DFT results

a-HfO2 with a surface OH coverage of 6.7 per nm², reaction O-H* + HfCp(OMe)3 → O-Hf(OMe)3* + CpH (HfCp(OMe)3 = (cyclopentadienyl)trimethoxohafnium) at a full inhibitor layer of aniline (bound by aniline + OH* → C6H6N* + H2O; 4.2 per nm²), less one molecule per cell,, 1.19 nm² supercell
functional: r²SCAN+rVV10
remark: not checked against measurements; one patch of a glass that a learned potential made
reaction energy (from the separated reactants to the adsorbed products): -0.75 eV
reaction energy (from the separated reactants to the separated products): -0.59 eV